First-principles data

According to PBEsol, MgLa2Co2 in Cmmm (-2.4% uniaxial strain along [001]) has an a-axis length of 3.890 Å, a unit cell dimension b of 14.71 Å, a c lattice constant of 3.942 Å, a ρ of 6.182 g cm⁻³, a mean nearest-neighbour distance of 2.707 Å and a minimum first-shell distance around Mg of 3.086 Å.
At the MS-PBEl level, C10F8N2 in P21/c, monoclinic (remark: doubtful) shows a harmonic average of the effective mass of holes over crystal directions of 2.900 m0.
At the PBEsol level, HfPd2In in P4/mmm (-0.75% uniaxial strain along [100]) shows a DOS near EF (about ±0.2 eV) of 0.504 states/eV per atom, a mean Fermi velocity ⟨vF⟩ of 4.135 10⁵ m/s, an energy difference ΔE with respect to the unstrained lattice of 0.290 meV/atom and a stress along the uniaxial loading direction (positive for tension) of -0.598 GPa.
At the PBEsol level, Mg3Y2O6 in R3m, rhombohedral shows a cell volume per atom of 13.6 A^3/atom.
At the HSE06 level, MoPdPt in Cmmm, orthorhombic shows a theoretical bandgap of 0.00 eV.
At the SevenNet-l3i5 (machine-learned potential) level, Pb2Ti2O5 in P4/mmm, tetragonal shows a lowest zone-centre optic mode frequency (negative when imaginary) of -95.58 cm⁻¹.
At the PBEsol level, trimanganese silicide (Mn3Si) in Pm-3n, cubic shows an incompressibility of 271 GPa.
According to HSE06, CsCl-type burnt lime (under an applied pressure of 2 GPa) has an effective mass of electrons of 0.58 m0. When CaO (phase not stated) at ambient pressure is measured, the electron mass is 0.68 m_e (700 to 800 K, polaron, Hall mobility).